DFT results

LaAu3Ge (space group Cm), (010) surface, 13.0 Å film
functional: PBEsol
density of states within about 0.2 eV of the Fermi energy: 0.465 states/eV per atom

Ni2AuSn4 intermetallic (space group R-3m)
functional: HSEsol
density of states within about 0.2 eV of the Fermi energy: 0.290 states/eV per atom